First-principles data

[r2SCAN meta-GGA] amorphous InGaZnO4 of low density (5.24 g/cm³), O atom (bonded to 1 In, 2 Ga and 1 Zn; 2.98 Å from the defect) at an O vacancy (charge +2; the missing O was bonded to 1 In and 2 Zn; nearest metals Zn at 2.2 Å, In at 2.4 Å, Zn at 3.0 Å, Ga at 3.1 Å and Ga at 3.2 Å) (remark: such values missed their lab check; a learned potential made the glass): electric quadrupole coupling constant C_Q of the O-17 nucleus = -2.39 MHz, quadrupolar asymmetry = 0.35